Calculated properties

Q: What does HSE06 hybrid DFT give for BaGeLi₂S₄ (space group I4̄2m, No. 121)?
A: The calculated band gap is 3.25 eV.
Experiment gives BaGeLi2S4 (I-42m) a band gap of 3.66 eV (tetragonal).